Calculated properties

Calculations on an O atom (bonded to 2 In and 2 Zn; 2.90 Å from the defect) at an O vacancy (charge 0; the missing O was bonded to 2 In and 1 Zn; nearest metals In at 1.6 Å, In at 1.7 Å, Zn at 2.2 Å, Ga at 3.2 Å and Zn at 3.3 Å) in low-density non-crystalline InGaZnO4 (mass density 5.24 g/cm³) with r2SCAN (remark: such values missed their lab check; a learned potential made the glass) yield a ¹⁷O quadrupole coupling C_Q (eQV_zz/h) of -1.67 MHz and a ηQ of 0.52.